First-principles data

rhombohedral Y8ZnTe4S3 in R-3m was studied in r²SCAN+rVV10, where its density of states at the Fermi energy equals 0.55 per eV per atom.